Relaxed structures from a DFT study of Mg on Ga's site near the interface of amorphous Al2O3 on amorphous InGaZnO4

They can include metastable forms and reference structures, such as a clean host or a free molecule. Learned potentials proposed many of the starting structures, and made any amorphous part.

A periodic cell (Al104Ga39In40MgO316Zn40, charge -1), relaxed in HSE06:
540
Lattice="11 11 0 -11 11 0 0 0 25.6374" pbc="T T T"
O -3.396 9.451 0.201
O 7.581 9.476 0.211
O 0.245 9.929 0.176
O 0.262 20.909 0.232
Ga -2.688 3.748 0.304
In 2.597 3.965 0.492
Mg -2.752 14.564 0.474
In 2.609 14.981 0.472
O -5.282 7.204 0.64
O 5.67 7.235 0.621
Zn -4.034 11.22 0.675
Zn 6.917 11.235 0.659
Zn -7.442 11.555 0.663
Zn 3.553 11.558 0.663
Ga -5.299 16.346 1.019
Ga -5.288 5.323 1.063
O -2.001 5.313 1.08
In -0.031 6.15 1.149
In -7.406 7.532 1.054
In 3.545 7.553 1.074
O 1.378 7.743 1.11
In -1.572 9.072 1.064
O 1.399 18.715 1.12
In -1.597 20.08 1.052
O -5.011 14.2 1.191
O 5.87 14.237 1.166
In -0.017 17.124 1.175
O 3.853 5.408 1.287
O -1.816 16.087 1.276
O 3.864 16.416 1.269
O -1.911 2.671 1.611
Zn -0.005 2.894 1.615
O -7.663 9.817 1.581
O 3.305 9.839 1.592
O -7.91 13.221 1.637
O 3.116 13.237 1.626
Zn 0.04 13.972 1.596
O 0.401 0.959 1.729
O 0.549 11.915 1.691
Zn -9.54 9.648 1.824
Zn 1.402 9.837 1.839
O -1.716 13.316 1.928
O 0.935 4.475 2.175
O 1.056 15.482 2.176
O -5.194 11.275 2.348
O 5.808 11.297 2.319
O -2.277 10.566 2.443
O -1.36 7.521 2.518
O 8.796 10.581 2.476
O -1.374 18.558 2.532
Ga -5.204 13.093 2.577
Ga 5.79 13.117 2.558
Ga -0.87 11.673 2.823
O -4.605 16.602 2.832
O -4.613 5.577 2.858
Zn -2.544 5.815 2.934
Zn -2.534 16.794 2.942
O -6.713 7.707 3.069
O 4.278 7.717 3.077
Ga 10.364 11.299 3.079
O 0.317 9.758 3.447
Ga -8.155 13.03 3.432
Ga 2.834 13.033 3.415
Zn -2.16 2.863 3.511
In -6.732 9.887 3.462
In 4.229 9.889 3.479
O 0.401 20.727 3.49
O 1.042 6.717 3.703
Zn -2.186 13.925 3.697
O 1.041 17.713 3.706
O 7.148 13.062 3.812
Ga -0.246 8.034 3.922
O -3.872 13.069 3.862
O -6.408 13.691 3.874
O 4.596 13.681 3.88
Zn -6.002 15.7 3.945
Ga 1.354 4.883 3.96
Zn 4.999 15.682 3.973
Ga 1.379 15.876 3.979
Ga -0.274 18.983 3.955
In -3.637 10.898 4.149
In 7.364 10.916 4.122
O -8.097 11.357 4.13
O 2.9 11.38 4.152
Zn 2.865 18.129 4.25
O -1.7 4.545 4.266
Zn 2.853 7.14 4.257
In -4.996 7.329 4.291
In 6.005 7.35 4.279
O 1.641 3.014 4.36
O -4.998 9.382 4.435
O 5.998 9.409 4.412
O 1.645 14.013 4.372
O -1.682 15.604 4.353
O -0.887 1.463 4.481
O -0.898 12.459 4.523
O 3.212 5.197 4.557
O 3.223 16.199 4.577
Zn 1.504 10.216 4.937
O -3.123 6.898 5.016
Zn -9.398 10.189 5.03
O -3.13 17.944 5.04
O -8.045 8.832 5.125
O 2.91 8.862 5.114
O -2.317 10.065 5.545
O 8.738 10.083 5.494
Ga -5.285 13.425 5.492
Ga 5.703 13.413 5.496
O -4.842 15.24 5.524
O 6.166 15.217 5.53
Zn 0.126 2.971 5.666
O -0.392 8.122 5.732
Zn 0.128 13.956 5.678
O -0.383 19.119 5.75
O 0.859 4.914 5.883
O 6.584 11.894 5.944
O 0.872 15.919 5.901
In -2.763 5.007 5.953
O -4.451 11.881 5.952
In -2.789 16.068 5.998
O -5.948 6.846 6.133
O 5.038 6.867 6.119
In 2.793 4.045 6.362
In 2.793 15.04 6.383
In -1.229 11.527 6.463
In 9.762 11.552 6.476
In -2.359 8.221 6.569
O -6.855 13.341 6.58
O 4.144 13.33 6.587
In -2.349 19.258 6.586
Zn 0.269 6.553 6.687
O -10.192 10.744 6.722
O 0.819 10.743 6.711
Zn 0.268 17.545 6.723
In -7.14 8.304 6.929
In 3.833 8.322 6.906
O -1.264 2.608 7.037
Zn 2.738 11.933 7.071
Zn -8.245 11.953 7.103
O -1.253 13.592 7.066
O 1.497 2.539 7.179
O 1.501 13.536 7.187
O -6.856 10.399 7.294
O 4.16 10.406 7.282
Zn -5.37 5.4 7.384
O -1.612 6.305 7.365
Zn -5.394 16.423 7.381
O -1.616 17.335 7.4
O 1.722 7.697 7.604
O 1.723 18.706 7.615
In -4.619 10.816 7.671
In 6.366 10.833 7.669
O -3.57 4.433 7.788
O -3.943 8.811 7.826
O 7.065 8.838 7.826
O -3.587 15.439 7.807
Ga 0.813 9.313 7.895
Ga 0.816 20.32 7.918
O 3.977 4.505 8.005
O 3.99 15.497 8.016
O -2.557 11.423 8.148
O 8.442 11.431 8.147
In -2.908 13.557 8.509
In 8.088 13.561 8.51
Ga -6.58 13.729 8.552
Ga 4.409 13.713 8.557
O -0.863 9.065 8.657
O -4.915 12.895 8.662
O 6.083 12.891 8.663
O -0.869 20.072 8.658
In 0.247 3.023 8.803
In 0.24 14.014 8.806
Zn -2.439 5.513 9.009
O -6.81 8.334 9.025
O 4.187 8.338 9.005
Zn -2.451 16.51 9.034
O -7.664 12.179 9.111
O 3.33 12.168 9.104
Ga -7.116 10.231 9.183
Ga 3.88 10.232 9.171
O -5.088 6.113 9.28
O 5.905 6.127 9.276
O -9.027 9.781 9.349
O 1.971 9.775 9.333
O -0.034 1.109 9.567
O -1.558 3.792 9.634
Zn 2.252 7.606 9.57
In -4.715 8.139 9.648
In 6.278 8.152 9.641
O -0.036 12.111 9.595
O -1.564 14.795 9.643
Zn 2.249 18.604 9.58
O -5.307 10.387 9.788
O 5.687 10.387 9.79
O 1.661 3.901 10.018
In -1.629 10.917 9.975
In 9.371 10.924 9.979
O 1.657 14.898 10.017
Zn -9.328 11.525 10.141
Zn 1.672 11.513 10.141
Ga -1.021 18.907 10.149
O -2.669 7.051 10.229
Ga -1.012 7.907 10.15
O -2.68 18.061 10.236
Ga 4.693 5.302 10.367
O 0.488 6.929 10.402
O -6.487 14.445 10.37
O 4.508 14.432 10.375
Ga 4.689 16.291 10.361
O 0.481 17.931 10.401
Zn -4.858 12.241 10.556
Zn 6.138 12.239 10.56
O -2.906 12.491 10.595
O 8.092 12.496 10.593
O 3.216 6.44 10.764
O 3.213 17.431 10.764
Ga 2.865 3.028 11.186
Ga 2.857 14.025 11.19
O -1.256 9.372 11.315
O -1.259 20.375 11.312
In 1.19 5.33 11.607
In 1.184 16.325 11.604
In -1.799 2.841 11.73
O -8.815 12.421 11.723
O 2.186 12.414 11.724
In -1.799 13.837 11.732
O -7.62 9.361 11.864
O 3.374 9.359 11.869
O -5.562 5.93 12.026
O 5.44 5.935 12.029
Zn -3.458 6.262 11.968
Ga -6.78 7.515 11.986
Ga 4.219 7.52 11.99
O -5.111 8.484 11.954
O 5.886 8.489 11.96
Zn -3.461 17.265 11.976
O -5.743 12.216 12.242
O 5.26 12.213 12.248
O -0.055 3.697 12.261
O -0.054 14.691 12.265
O -2.885 4.508 12.399
Zn -6.007 10.33 12.411
Zn 4.987 10.329 12.415
O -2.884 15.51 12.4
O 2.843 4.27 12.511
O 2.838 15.266 12.514
O -0.862 1.096 12.805
O -0.864 12.092 12.812
Ga 0.96 1.271 13.077
Ga -1.208 8.932 13.111
Ga 0.959 12.266 13.077
Ga -1.21 19.931 13.107
O -2.705 7.75 13.213
O -2.707 18.751 13.217
Zn 4.354 4.901 13.442
O 0.543 8.274 13.441
Ga -8.713 9.113 13.35
Ga 2.286 9.109 13.356
Zn 4.355 15.895 13.436
O 0.543 19.278 13.434
O 3.272 7.349 13.53
O 3.27 18.354 13.524
O 0.594 16.611 13.649
O 0.6 5.61 13.654
Ga -5.063 13.035 13.701
Ga 5.939 13.031 13.707
Ga -4.315 8.432 13.764
Ga 6.682 8.431 13.769
O -3.214 13.178 13.793
O 7.788 13.178 13.794
O 1.542 10.748 13.941
O -9.46 10.751 13.938
Al 0.062 3.994 14.044
O -5.126 14.838 14.027
O 5.876 14.835 14.028
Al -3.239 4.05 14.063
O -4.754 10.18 14.078
O 6.243 10.179 14.085
Al -3.239 15.049 14.064
Al 0.065 14.993 14.05
O 1.032 2.55 14.344
O 1.032 13.544 14.345
O -1.51 9.931 14.601
O 9.487 9.931 14.596
Al 0.654 6.975 14.665
Al 0.654 17.976 14.657
O -1.546 3.816 14.844
In -1.691 12.064 14.798
In 9.309 12.062 14.796
O -1.548 14.813 14.846
O -3.522 5.57 15.041
O -3.523 16.569 15.044
O -7.891 9.223 15.124
O 3.113 9.22 15.129
O -5.249 7.6 15.223
O 5.751 7.597 15.23
Al -7.349 7.5 15.335
Al 3.652 7.497 15.342
O 4.137 5.691 15.364
O -5.68 12.445 15.383
O 5.324 12.444 15.39
O 4.137 16.693 15.355
O -0.795 7.228 15.616
O -0.795 18.229 15.607
Al -9.05 10.431 15.682
Al 1.955 10.431 15.684
Al -4.811 10.926 15.677
Al 6.19 10.922 15.684
Al -5.16 5.674 15.825
O 1.983 6.765 15.758
Al -5.16 16.672 15.832
O 1.982 17.768 15.75
O 3.084 3.402 15.862
O 3.087 14.403 15.858
Al -1.167 19.964 16.048
Al 1.413 2.526 16.098
O 0.679 4.266 16.138
Al 2.462 5.046 16.111
Al -2.36 6.485 16.066
Al -1.163 8.966 16.055
Al 1.417 13.526 16.097
O 0.68 15.268 16.123
Al 2.461 16.047 16.101
Al -2.356 17.482 16.063
O -3.172 11.31 16.225
O 7.831 11.305 16.227
O -8.758 11.998 16.327
O 2.251 11.999 16.328
O -2.803 8.243 16.37
O 8.198 8.238 16.374
O 0.466 9.658 16.393
Al -6.395 13.752 16.431
Al 4.605 13.753 16.432
O 0.459 20.658 16.391
O -0.463 1.873 16.451
O -0.46 12.875 16.457
Al -1.159 3.574 16.666
Al -1.161 14.576 16.669
O -5.466 9.745 16.796
O 5.538 9.739 16.804
O -5.239 15.088 16.788
O 5.76 15.092 16.785
Al -4.485 8.211 16.928
Al 6.519 8.205 16.938
O -2.063 5.134 17.199
O -2.91 13.801 17.242
O 8.088 13.797 17.242
O -2.061 16.137 17.201
O -7.033 7.66 17.294
O 3.969 7.655 17.306
O -4.33 6.383 17.357
O -4.333 17.377 17.367
Al -3.702 4.309 17.623
Al -3.7 15.312 17.628
O -8.278 10.152 17.696
O 2.73 10.153 17.699
Al -6.809 9.307 17.844
Al -3.094 12.148 17.779
Al 7.907 12.144 17.78
O 2.536 5.212 17.88
Al 4.195 9.303 17.852
O -6.707 12.919 17.939
O 4.301 12.927 17.945
O 2.53 16.217 17.867
O 1.539 2.574 18.08
Al 0.986 9.577 18.106
O 1.544 13.579 18.073
Al 0.978 20.572 18.103
Al -8.37 12.046 18.159
Al 2.637 12.049 18.16
Al 2.742 17.878 18.341
Al 2.745 6.875 18.355
O -0.679 3.506 18.506
O -0.677 14.509 18.507
Al 1.153 4.307 18.634
O 1.381 7.939 18.574
O -0.798 9.092 18.59
O -4.509 11.533 18.646
O 6.494 11.525 18.648
Al 1.157 15.308 18.634
O 1.377 18.937 18.574
O -0.801 20.084 18.595
Al -0.107 1.791 18.664
O -4.264 8.486 18.707
O 6.744 8.481 18.718
Al -0.105 12.793 18.654
O -10.13 11.202 18.843
O 0.877 11.211 18.835
O -1.665 11.811 18.753
O 9.334 11.809 18.758
O 0.118 5.744 18.892
O 0.118 16.739 18.912
Al -3.791 6.779 19.141
Al -1.538 5.043 19.216
Al -1.537 16.034 19.242
Al -3.79 17.77 19.152
O -3.525 4.733 19.33
O -2.055 6.827 19.325
Al -0.303 7.432 19.283
O -3.526 15.726 19.339
O -2.055 17.817 19.347
Al -0.304 18.427 19.297
Al -5.886 12.497 19.477
Al 5.123 12.491 19.482
O -6.45 9.341 19.623
O 4.56 9.336 19.632
Al -1.516 10.307 19.664
Al 9.491 10.303 19.666
Al -4.62 9.958 19.787
Al 6.388 9.955 19.796
O -7.67 11.871 19.896
O 3.351 11.859 19.892
O 3.479 17.742 19.944
O 3.472 6.737 19.966
O 1.877 4.251 20.349
O -5.041 6.379 20.341
O 5.953 6.372 20.348
O 1.901 15.25 20.332
O 0.456 1.916 20.461
O -3.008 10.169 20.499
O 8.001 10.167 20.506
O 0.464 12.926 20.455
O -5.031 13.791 20.459
O 5.993 13.796 20.451
Al -6.142 7.761 20.731
Al -10.02 11.2 20.732
Al 0.975 11.207 20.723
Al 4.861 7.754 20.755
O 2.044 9.749 20.829
Al -4.85 15.609 20.796
Al 6.162 15.618 20.782
O -1.222 4.707 20.946
O -8.942 9.751 20.854
O -5.442 11.336 20.869
O 5.587 11.345 20.883
O 0.104 7.468 21.007
Al -7.244 10.45 20.956
Al 3.745 10.428 20.952
O -1.225 15.688 20.973
O 0.107 18.467 21.019
Al 2.956 5.471 21.071
O -0.561 10.394 21.092
Al 2.965 16.479 21.054
O -0.557 21.383 21.1
O -4.786 8.768 21.433
O 6.217 8.776 21.448
Al 1.31 3.005 21.479
Al 1.326 14.016 21.47
O 4.391 15.573 21.631
O 4.374 4.561 21.656
Al 0.066 5.779 21.814
Al 1.653 8.177 21.77
Al -4.413 12.634 21.819
Al 6.614 12.66 21.805
Al 0.077 16.769 21.835
Al 1.661 19.171 21.776
O -7.367 8.274 21.994
O 3.618 8.303 21.988
Al -3.41 9.612 22.127
Al 7.601 9.617 22.133
O 1.856 17.305 22.145
O 1.837 6.296 22.155
O -2.761 13.308 22.217
O 8.272 13.35 22.24
O -3.81 4.853 22.298
O -3.819 15.851 22.299
Al -2.123 4.205 22.393
Al -2.158 15.152 22.39
O -9.995 11.463 22.542
O 1.021 11.463 22.527
O -8.307 13.454 22.509
O 2.72 13.452 22.475
O 0.456 3.989 22.637
O 0.533 15.025 22.639
O 3.876 10.937 22.747
O -7.132 10.938 22.764
Al -0.392 10.247 22.874
Al -6.848 14.351 22.934
Al 4.162 14.364 22.902
Al -0.391 21.238 22.881
O -1.94 9.074 22.976
O 9.059 9.07 22.994
O -4.038 11.079 22.982
O 7.015 11.115 22.998
O -1.209 5.939 23.085
O -5.383 13.383 23.135
O 5.62 13.381 23.119
O -1.169 16.946 23.117
O 0.762 8.857 23.266
Al -8.529 11.853 23.313
Al 2.486 11.864 23.285
O 0.762 19.852 23.282
O 5.046 6.513 23.525
O -5.963 6.459 23.589
Al -6.848 7.925 23.623
Al 4.151 7.965 23.619
Al -4.418 5.764 23.699
Al -5.649 10.844 23.748
Al 5.366 10.871 23.713
Al -4.439 16.759 23.706
Al -1.711 7.467 23.755
Al -1.712 18.456 23.771
Al 8.704 12.724 23.856
Al -2.269 12.756 23.854
O -0.989 11.543 24.142
O -1.678 14.52 24.104
O -1.68 3.543 24.191
O -3.413 7.164 24.168
O -5.635 9.132 24.245
O 5.381 9.166 24.222
O 9.993 11.529 24.176
O -3.411 18.152 24.203
Al 0.106 3.928 24.327
Al 0.063 14.971 24.307
O -6.936 14.448 24.699
O 4.082 14.487 24.665
O 2.837 8.084 24.755
O 2.834 19.053 24.756
O 2.159 11.583 24.944
Al 1.043 8.418 25.015
O -8.86 11.531 24.969
Al -5.233 13.665 25.024
Al 5.73 13.658 25.016
Al 1.041 19.388 25.015
O -4.296 4.62 25.091
O -4.405 15.624 25.075
O 1.01 5.123 25.22
O -0.73 7.658 25.22
Al -4.427 8.222 25.175
Al 6.557 8.236 25.168
O -5.794 11.818 25.235
O 5.206 11.827 25.213
O -3.454 12.874 25.183
O 7.513 12.965 25.169
O 1.012 16.135 25.217
O -0.74 18.658 25.247
O 0.565 2.562 25.329
O 0.514 13.593 25.328
Al 0.434 0.74 25.494
Al 0.448 11.766 25.452
